Simulation summary

According to r²SCAN, La₂CuGe₃ (Fmmm) has a formation enthalpy of -0.82 eV per atom.

At the r²SCAN level, Y₂RhZn₃ (Cm) shows a formation enthalpy of -0.56 eV per atom.

At the r²SCAN level, ScAgAu₂ (Pmmn) shows a formation enthalpy of -0.58 eV per atom.

At the r2SCAN+U level, FeV(PO₄)₂F₂ (P1̄) shows a formation enthalpy of -2.37 eV per atom.

At the r²SCAN level, VNiSb₂ (Pnma) shows a formation enthalpy of -0.11 eV per atom.

At the r2SCAN+U level, LiMn₂SnO₆ (P1) shows a formation enthalpy of -1.94 eV per atom.

At the r2SCAN+rVV10 level, Ba₆Pd₂I₃Br (C2/m) shows a formation enthalpy of -1.32 eV per atom.

According to r²SCAN, SrMg₂₂Ga₆ (Fm3̄m) has a formation enthalpy of -0.09 eV per atom.

At the r²SCAN level, EuMg2OsH8 (P-3m1) shows a formation enthalpy of -0.48 eV per atom.

At the r²SCAN level, Zr₅Ga₂Si (I4/mcm) shows a formation enthalpy of -0.62 eV per atom.

According to r2SCAN+rVV10, Rb₂Cu₂PaTe₄ (C2/m) has a formation enthalpy of -0.89 eV per atom.

At the r2SCAN+U level, Ca₂NbVO₆ (P1̄) shows a formation enthalpy of -3.15 eV per atom.